Computed values

We ran PBEsol on KNaS in F4̄3m, #216 (remark: without LO-TO splitting) and found that its maximum zone-center phonon frequency (no LO-TO splitting) is 192 1/cm.

When KO2Cl in Cmcm is calculated with r²SCAN (remark: without LO-TO splitting), the maximum zone-center phonon frequency (no LO-TO splitting) is 827 1/cm.

We ran r²SCAN on CrFeHf₂Mn₂ in C2/m, #12 (remark: doubtful; without LO-TO splitting) and found that its maximum zone-center phonon frequency (no LO-TO splitting) is 345 1/cm.

We ran r²SCAN on Sc4Se5S in Pm (remark: without LO-TO splitting) and found that its maximum zone-center phonon frequency (no LO-TO splitting) is 336 1/cm.

When Na4AuIBrCl in P2/m (+1.6% uniaxial strain along [001], other dimensions held) is calculated with PBEsol (remark: without LO-TO splitting), the maximum zone-center phonon frequency (no LO-TO splitting) is 193 1/cm.

When As₄Ga₅Sb in R3m, #160 is calculated with SevenNet-0 (machine-learned potential) (remark: without LO-TO splitting), the maximum zone-center phonon frequency (no LO-TO splitting) is 217 1/cm.

When Ta2Mn in P21/m is calculated with MACE-MPA-0 (machine-learned potential) (remark: without LO-TO splitting), the maximum zone-center phonon frequency (no LO-TO splitting) is 203 1/cm.

We ran PBEsol on MgBeZn2S4 in P3m1 (remark: without LO-TO splitting) and found that its maximum zone-center phonon frequency (no LO-TO splitting) is 583 1/cm.